Simulation summary

* BaRh4P12 (Im-3): GGA-PBE ΔEf -0.66 eV atom⁻¹
* Ta4ReNiC4 (P4/nmm): r²SCAN ΔEf -0.51 eV atom⁻¹
* Sr2YSbO6 (P21/c): GGA-PBE ΔEf -2.66 eV atom⁻¹
* YAgGe (P6_3mc, no. 186): GGA-PBE ΔEf -0.63 eV atom⁻¹
* ZnPt3O6 (Cmmm, no. 65): r²SCAN ΔEf -0.85 eV atom⁻¹
* La2Ti3O9 (P4/mmm): r²SCAN ΔEf -3.55 eV atom⁻¹
* cesium platinide (Pnma, no. 62): GGA-PBE ΔEf -0.04 eV atom⁻¹
* K5V4Mo7O31 (Amm2, no. 38): r²SCAN ΔEf -2.25 eV atom⁻¹
* K4MnMo3O12 (P1, no. 1): r2SCAN+U ΔEf -2.12 eV atom⁻¹
* Rb2SiSeS2 (C2/m, no. 12): r2SCAN+rVV10 ΔEf -1.27 eV atom⁻¹
* PbHg3Br5 (I4/mmm, no. 139): r2SCAN+rVV10 ΔEf -0.63 eV atom⁻¹
* RbKGa3 (I4/mmm): r²SCAN ΔEf -0.21 eV atom⁻¹
* CuCoMn2Se4 (I-4): r²SCAN ΔEf -0.58 eV atom⁻¹
* Cs3Co3FeO8 (P-4, no. 81): PBE+U ΔEf -1.42 eV atom⁻¹
* lithium cobalt arsenate (I-42d, no. 122): r2SCAN+U ΔEf -1.69 eV atom⁻¹
* EuBrCl (Pnma, no. 62): r2SCAN+rVV10 ΔEf -2.62 eV atom⁻¹
* Rb2AgInCl6 double perovskite: r2SCAN+rVV10 ΔEf -1.69 eV atom⁻¹
* AlN2Cl3 (P6_3mc, no. 186): r2SCAN+D4 ΔEf -1.15 eV atom⁻¹
* LiNi2F5 (I4_1/amd, no. 141): r²SCAN ΔEf -2.39 eV atom⁻¹
* lithium orthothiophosphate (Cmc2_1, no. 36): r2SCAN+rVV10 ΔEf -1.04 eV atom⁻¹
* Eu2SiO4 (Ama2): r²SCAN ΔEf -3.19 eV atom⁻¹
* La3MgGaS7 (P6_3, no. 173): HSE ΔEf -1.99 eV atom⁻¹
* nickel(II) selenide (P4/nmm, no. 129): r²SCAN ΔEf -0.27 eV atom⁻¹; vs measured: NiSe (phase not stated): formation enthalpy -14.1 kcal/mol (298 K)
* Li2SrP4O12 (C2, no. 5): HSE ΔEf -2.47 eV atom⁻¹